Task: estimate the r2SCAN+rVV10 result for RbGaAl2Br8 (R-3).
Answer: formation energy -1.30 eV/atom

Task: estimate the r2SCAN+rVV10 result for Cs2HoTmSe4 (P2/m).
Answer: formation energy -2.03 eV/atom

Task: estimate the DFT-r2SCAN result for Sc6Pt2Ga (Immm).
Answer: formation energy -0.81 eV/atom

Task: estimate the DFT-r2SCAN result for TaRh2Zn (Fm-3m).
Answer: formation energy -0.60 eV/atom

Q: What does DFT-r2SCAN give for Li5PtO5 (C2/m)?
A: The formation energy is -1.59 eV/atom.

Q: What does DFT-r2SCAN give for TaV2Mo3 (P4/mmm)?
A: The formation energy is -0.12 eV/atom.

Task: estimate the DFT-r2SCAN result for Ca2Cu4InSn3 (P-4m2).
Answer: formation energy -0.32 eV/atom

Q: What does DFT-r2SCAN give for Nb2MoCr (Imma)?
A: The formation energy is 0.04 eV/atom.

Q: What does r2SCAN+rVV10 give for C20H44N4NiO4P2S4 (P-1)?
A: The formation energy is -0.30 eV/atom.

Task: estimate the r2SCAN+U+rVV10 result for Cs3NaMn2I9 (P-3m1).
Answer: formation energy -1.23 eV/atom

Q: What does r2SCAN+rVV10 give for RbCaPuBr6 (P-31c)?
A: The formation energy is -2.06 eV/atom.

Q: What does DFT-r2SCAN give for Ta6Mo5Pd (Immm)?
A: The formation energy is -0.22 eV/atom.

Q: What does r2SCAN+U give for Na2PbNpCl8 (P2/m)?
A: The formation energy is -1.89 eV/atom.

Task: estimate the r2SCAN+rVV10 result for HgReF6 (P-1).
Answer: formation energy -2.02 eV/atom

Task: estimate the r2SCAN+rVV10 result for Ba4LaSe5 (I4/mmm).
Answer: formation energy -2.33 eV/atom

Q: What does DFT-r2SCAN give for TiNb4Mo (P-3m1)?
A: The formation energy is 0.00 eV/atom.